Simulation summary

orthorhombic KBa$_3$SiS$_3$ (Pban, #50) / r²SCAN / total magnetic moment per atom: 0.00 μB/atom
tetragonal BaZrO$_3$ (I4/mcm, #140) / r²SCAN / density: 6.18 g/cc / formation energy ΔE$_{cp}$ relative to the most competing phases: -52 meV atom⁻¹ / cohesive energy E$_c$: 6.85 eV atom⁻¹ [measured: BaZrO3 (cubic, Pm-3m): density 6.26 g/cm³ (theoretical (X-ray) density)]